Simulation summary

| Compound | Space group | Method | Result |
|---|---|---|---|
| BaLaScZrO6 | R3 | HSE06 hybrid DFT | theoretical minimum direct band gap 5.60 eV; theoretical energy gap including spin-orbit interaction 5.59 eV |
| CaLuNaO<sub>6</sub>Zn<sub>3</sub> | P2<sub>1</sub>2<sub>1</sub>2<sub>1</sub> | HSE06 hybrid DFT | theoretical minimum direct band gap 3.53 eV |
| CsFe<sub>3</sub>Te<sub>3</sub> | P-3 | r2SCAN meta-GGA | theoretical minimum direct band gap 0.37 eV |
| MoS<sub>6</sub>SnTa<sub>2</sub> | P6<sub>3</sub>22 | GGA-PBEsol | theoretical minimum direct band gap 0.61 eV |